Simulation summary

r²SCAN+rVV10 run on α-cristobalite SiO2(101) with 4.9 single silanols per nm², etch step (*O)2SiF2 + CHF3(g) → (*O)SiF3 + *OCHF2 (CHF3 breaking the Si-O back bond; once the site has reacted with 1 HF), 1.63 nm² cell (remark: this method missed its lab check on barriers) finished: reaction barrier measured from the adsorbed initial state = 2.30 eV, TS energy relative to isolated reactants = 2.01 eV, reverse activation energy = 2.10 eV, largest energy rise from any state to a later one on the reaction profile (overall barrier) = 2.30 eV
HSE06-D3(BJ)//r²SCAN+rVV10 with a CCSD(T) cluster correction run on silicon (100) surface in the 2×1 reconstruction with one fluorine atom at each end of every dimer, etch step (*O)(*Si)(*SiF)SiF + HF(g) → (*Si)(*SiF)SiF2···*OH (HF adding across the Si-O back bond; O inserted in one of its back bonds), lateral cell size: 1.18 nm² (remark: r2SCAN+rVV10 missed its lab check on barriers) finished: reaction barrier measured from the adsorbed initial state = 1.35 eV, TS energy relative to isolated reactants = 1.01 eV, reverse activation energy = 0.50 eV